Computed values

the reaction CO2* → CO* + O* on Ru(0001) precovered with 9.8 CO per nm², 1.02 nm² cell by rev-vdW-DF2 (remark: this method missed its lab check on clean surfaces' barriers; the barrier may be too high, as the path starts above the reactants' lowest state) -> activation energy from the adsorbed reactant 0.73 eV, reverse activation barrier from the separately adsorbed products 1.35 eV